Calculated properties

AlGa2BAs4(11-20) surface (space group P3m1), 9.6-Å-thick slab
functional: r²SCAN
VBM depth below vacuum: 5.22 eV

spinel In2MgO4 (space group Fd-3m)
functional: r²SCAN
remark: doubtful
directional harmonic mean hole mass ⟨1/m_h*⟩⁻¹: 1.453 m₀

LiF(001) surface (space group Fm-3m), 16.0-Å-thick slab
functional: rSCAN
remark: doubtful: it includes the strain energy of another functional's geometry
specific surface energy: 0.46 J/m²
measured: LiF (Fm-3m): surface energy 0.34 J/m² (single crystal, solid-vapour)

Ge7C (space group P3m1), neutral Ge vacancy (site 7 of 7), 32-atom cell
functional: LDA
remark: doubtful
electronic DOS in a window of about ±0.4 eV centered on the Fermi energy: 0.223 states/eV per atom